PtNi6Sn [P-6m2], neutral Ni vacancy (site 2 of 2), 24-atom cell by r2SCAN => D(E) averaged from about 0.4 eV below to about 0.4 eV above E$_F$ 1.064 states/eV per atom, DOS spin polarization near E$_F$ -53.64 %, total magnetic moment per cell 9.549 μB, largest atomic spin magnetic moment 0.613 μB
Rb$_2$Hg$_2$SnI$_4$ [I4/mmm], (101) slab, 6.3 Å thick film by rMS-RPBEl (remark: doubtful: it includes the strain energy of another functional's geometry) => γ$_{surf}$ 0.0 J/m²
Nb4ZnSnC2 [P-6m2], (11-20) surface, 4.8 Å film by r2SCAN => γ$_{surf}$ 2.2 J/m²
FeCo$_4$Cu$_3$ [Pmmm] by r2SCAN => D(E) averaged from about 0.4 eV below to about 0.4 eV above E$_F$ 0.572 states/eV per atom, DOS spin polarization near E$_F$ -53.92 %, largest atomic spin magnetic moment 2.914 μB